Q: What does rev-vdW-DF2 give for RbClO<sub>4</sub> (I-42m, #121)?
A: The theoretical minimum vertical gap between the valence and conduction bands is 5.50 eV.